HISS predicts that BaSrPb (P4/nmm) has a B_0 of 23 GPa. HSE06 gives MnS6F2 (C2/m) (-1.2% biaxial strain in the (010) plane) a calculated bandgap of 2.34 eV. rVV10 gives C₂H₈Cl₂N₄Se₂Zn (No. 2) a VRH shear modulus G of 6.04 GPa, a Hill Young's modulus E_H of 15.59 GPa and a VRH Poisson's ratio of 0.290. r2SCAN predicts that TlPd₂Pt (No. 123) has an elastic Debye temperature θ_D of 211.9 K. r2SCAN gives Al₂Cu₂PtRu (No. 42) a mean atomic volume of 13.9 A^3/atom. SevenNet-0 (machine-learned potential) gives Al₃Co₃Nb₂TaLi₃ (No. 1) a VRH shear modulus G of 28.88 GPa, a Hill Young's modulus E_H of 80.97 GPa, a highest Γ-point phonon frequency of the simulation cell of 542.7 cm⁻¹, an E − E(Imm2 order, 100% unlike pairs) of 27.71 meV atom⁻¹, a VRH Poisson's ratio of 0.402 and an aggregate compressional wave velocity V_P of 5.179 km/s. LAK gives rhombohedral perovskite CuLaO₃ (uniaxial strain ε = +2% along [11-20]) an electronic density of states near the Fermi level (within about 0.2 eV) of 0.245 states/eV per atom. PBEsol predicts that ordered Al₀.₅Ga₀.₅B₂ (No. 12) has a formation energy from the elements of 0.14 eV atom⁻¹.